formula  system  method  mean length of its Si-Ge bonds to the surface (before the kick) [Å]  length of its Si-Si bond to the surface (before the kick) [Å]
bare Si0.5Ge0.5(100), with buckled dimers (p(2×2))  recoil ejection of Si from the surface, kick along the outward normal to the Si atom, which has 3 Si-Ge and 1 Si-Si bonds to the surface and lies 1.55 Å below the highest atom, 1.22 nm² cell at 0 K  r²SCAN  2.44  2.32